First-principles data

When YAg2Cl5 in C2/c is calculated with r2SCAN+rVV10 shifted to the HSE06 gap, the refractive index (589 nm, 24° from c) is 1.88, the refractive index nb at 589 nm is 1.92 and the refractive index at 589 nm for light polarized at 44° to a is 1.93.
We ran r2SCAN+U shifted to the HSE06 gap on Mg2 Nb2 Ni1 O8 in C2/c and found that its refractive index nb at 589 nm is 2.10, its refractive index at 589 nm for light polarized at 32° to a is 2.12 and its refractive index (589 nm, 31° from c) is 2.16.
We ran r2SCAN shifted to the HSE06 gap on Ag2ZrF8 in P-3m1 and found that its ordinary refractive index at 589 nm is 1.67 and its nc(589 nm) is 3.78.
When C14H10N4O3 in P-1 is calculated with r2SCAN+rVV10 shifted to the HSE06 gap, the refractive index for 589 nm light polarised at an angle of 50° to the b-axis is 1.54, the refractive index (589 nm, 42° from c) is 2.39 and the refractive index at 589 nm for light polarized at 45° to a is 3.13.
We ran r2SCAN shifted to the HSE06 gap on ZnBeSe2 in Pmc21 and found that its n (E ∥ a, λ = 589 nm) is 2.49, its refractive index nb at 589 nm is 2.52 and its nc(589 nm) is 2.53.
When Rb2 Sc2 Se6 U1 in C2/m is calculated with r2SCAN+rVV10 shifted to the HSE06 gap, the refractive index n for 589 nm light polarised normal to (001) is 2.20, the refractive index for 589 nm light polarised at an angle of 17° to the b-axis is 2.48 and the refractive index at 589 nm for light polarized at 17° to a is 2.49.
When Ba1 Fe2 O5 Y1 in P4/mmm is calculated with r2SCAN+U shifted to the HSE06 gap, the ordinary refractive index at 589 nm is 2.30 and the nc(589 nm) is 0.99.
We ran r2SCAN shifted to the HSE06 gap on Rb2LiMnH6 in P-3m1 and found that its ordinary refractive index at 589 nm is 1.68 and its nc(589 nm) is 1.71.
When C11H9BrN2O2 in P-1 is calculated with r2SCAN+rVV10 shifted to the HSE06 gap, the refractive index for 589 nm light polarised at an angle of 45° to the b-axis is 1.53, the refractive index at 589 nm for light polarized at 38° to a is 2.00 and the refractive index (589 nm, 32° from c) is 2.17.
We ran r2SCAN shifted to the HSE06 gap on Rb2Ba2IrO6 in C2/m and found that its refractive index n for 589 nm light polarised normal to (001) is 2.13, its refractive index for 589 nm light polarised at an angle of 22° to the b-axis is 2.31 and its refractive index at 589 nm for light polarized at 22° to a is 2.39.
We ran r2SCAN shifted to the HSE06 gap on Ga1 H3 Li1 in P21/c and found that its refractive index nb at 589 nm is 1.93, its refractive index (589 nm, 19° from c) is 1.96 and its refractive index at 589 nm for light polarized at 35° to a is 2.06.
We ran r2SCAN+U shifted to the HSE06 gap on In1 La1 Mo2 O8 in P-3m1 and found that its ordinary refractive index at 589 nm is 1.97 and its nc(589 nm) is 2.00.